Computed values

Crystal	Space group	System	Method	Remark	Result
triclinic GeW<sub>2</sub>O<sub>7</sub>	P1, triclinic	-	r2SCAN+U+rVV10	-	largest atom-resolved magnetic moment 0.87 μB; saturation magnetization 0.00 T; energy of the lowest non-ferromagnetic order relative to the ferromagnetic state -31 meV per magnetic atom
Y2TiO2N2	R3m	(11-20) surface	DFT-r2SCAN	-	surface energy γ 1.33 J/m2
tetragonal As<sub>2</sub>O<sub>5</sub>	P4<sub>1</sub>2<sub>1</sub>2, tetragonal	start: HSE06	GW (G0W0 from HSE06)	-	calculated energy band gap 5.14 eV
Ag3RuCl6	Pna2_1	-	r2SCAN+rVV10	-	atomic volume 21.8 Å³/atom
rhombohedral CsAgF<sub>6</sub>	R-3, rhombohedral	-	r2SCANh	-	calculated energy band gap 3.33 eV
monoclinic CrAu<sub>7</sub>Bi	Pm, monoclinic	-	DFT-r2SCAN	-	theoretical density 15.86 g/cm3; formation energy ΔE<sub>cp</sub> relative to the most competing phases 16 meV/atom; cohesive energy 3.33 eV atom⁻¹; D(E<sub>F</sub>) 0.29 per eV per atom
Fe11O16	Cc	-	r2SCAN+U	-	compression modulus 166 GPa
Na15CaIn4O9F11	Pm	-	DFT-r2SCAN	-	cohesive energy 4.08 eV atom⁻¹
cubic CeSc(BH<sub>4</sub>)<sub>6</sub>	Fm-3, cubic	-	r2SCANh	-	H<sub>2</sub> removal energy averaged over the entire H<sub>2</sub> content 0.34 eV per molecule; total mass fraction releasable as H<sub>2</sub> 8.83 %
hexagonal Nb<sub>3</sub>S<sub>4</sub>	P6<sub>3</sub>/m, hexagonal	-	r2SCAN+rVV10	-	formation energy per atom -1.31 eV atom⁻¹
trigonal Ti<sub>3</sub>C<sub>2</sub>	P-3m1, trigonal	-	DFT-r2SCAN	-	theoretical density 4.61 g/cm3; cohesive energy 6.70 eV atom⁻¹; D(E<sub>F</sub>) 0.589 per eV per atom
tetragonal Mn<sub>7</sub>Ir<sub>2</sub>Ga	I4<sub>1</sub>/amd, tetragonal	-	DFT-r2SCAN	-	formation energy per atom -0.30 eV atom⁻¹
hexagonal ScIr<sub>2</sub>	P6<sub>3</sub>/mmc, hexagonal	-	r2SCAN, harmonic	-	softest optical mode frequency at the Γ point (r2SCAN, negative for an unstable mode) -25 1/cm; r2SCAN maximum zone-center phonon frequency without the nonanalytic correction 256 1/cm; lowest phonon frequency at cell-doubling wave vectors from r2SCAN (negative values denote imaginary modes) -23 1/cm; most negative vibrational frequency with the r2SCAN meta-GGA (0 if all frequencies are real) -25 1/cm; r²SCAN maximum phonon frequency ω<sub>max</sub> 256 1/cm
rhombohedral CdMoTe<sub>2</sub>	R-3c, rhombohedral	-	r2SCAN+rVV10	-	total magnetic moment per atom 0.00 μB per atom
orthorhombic Mo<sub>4</sub>Fe<sub>4</sub>GeSi<sub>3</sub>(111) slab	Pmn2<sub>1</sub>, orthorhombic	no spin	DFT-PBEsol	-	surface energy γ 2.71 J/m2
rhombohedral Rh<sub>2</sub>S<sub>3</sub>(0001) slab	R-3, rhombohedral	-	DFT-r2SCAN	-	surface energy γ 0.77 J/m2
rhombohedral Mg<sub>7</sub>B	R-3m, rhombohedral	-	DFT-r2SCAN	-	atomic volume 20.0 Å³/atom
Fe2Ga3Al5	P4/mmm	-	DFT-r2SCAN	-	theoretical density 4.78 g/cm3; formation energy ΔE<sub>cp</sub> relative to the most competing phases 147 meV/atom; cohesive energy 3.60 eV atom⁻¹; D(E<sub>F</sub>) 0.25 per eV per atom
trigonal Fe<sub>2</sub>SnGe	P-3m1, trigonal	-	DFT-r2SCAN	the magnetic order is undecided	total magnetic moment per atom 1.21 μB per atom
BiSbS3	Pnma	-	HSE06+D3	-	atomic volume 23.3 Å³/atom
monoclinic TaMoC	C2/m, monoclinic	-	DFT-r2SCAN	-	G 152 GPa; Young's modulus 384 GPa
monoclinic Al<sub>2</sub>SeF<sub>4</sub>	C2/m, monoclinic	-	r2SCAN+rVV10	-	atomic volume 14.9 Å³/atom
triclinic Cu<sub>2</sub>VO<sub>5</sub>	P-1, triclinic	-	DFT-r2SCAN	-	theoretical density 4.87 g/cm3; formation energy ΔE<sub>cp</sub> relative to the most competing phases 26 meV/atom; cohesive energy 4.80 eV atom⁻¹
monoclinic SrZnNiO<sub>3</sub>	C2/m, monoclinic	-	r2SCAN+U	the magnetic order is undecided	largest atom-resolved magnetic moment 1.67 μB; saturation magnetization 0.33 T; energy of the lowest non-ferromagnetic order relative to the ferromagnetic state 0.0 meV per magnetic atom
cubic Ca<sub>6</sub>GaGeN<sub>2</sub>	Fm-3m, cubic	-	DFT-PBEsol	-	compression modulus 57 GPa
Li2BaSiO4	P63cm	-	DFT-HSE06	-	formation energy per atom -2.74 eV atom⁻¹
triclinic Ba<sub>3</sub>GaTiN<sub>4</sub>	P-1, triclinic	-	DFT-r2SCAN	-	theoretical density 5.36 g/cm3; formation energy ΔE<sub>cp</sub> relative to the most competing phases 37 meV/atom; cohesive energy 4.68 eV atom⁻¹
orthorhombic Y<sub>3</sub>TcO<sub>7</sub>	C222<sub>1</sub>, orthorhombic	-	DFT-HSE06	-	calculated energy band gap 1.96 eV
rhombohedral KTiO<sub>2</sub>	R-3m, rhombohedral	-	DFT-r2SCAN	-	compression modulus 113 GPa
monoclinic Cu<sub>2</sub>CoScO<sub>5</sub>	C2/c, monoclinic	-	r2SCAN+U	-	theoretical density 5.31 g/cm3; formation energy ΔE<sub>cp</sub> relative to the most competing phases 74 meV/atom
rhombohedral CdSnBr<sub>6</sub>	R-3, rhombohedral	-	DFT-r2SCAN	-	G 13 GPa; Young's modulus 33 GPa
Ag2TiNbS4	Pmmn	-	r2SCAN+rVV10	-	atomic volume 18.9 Å³/atom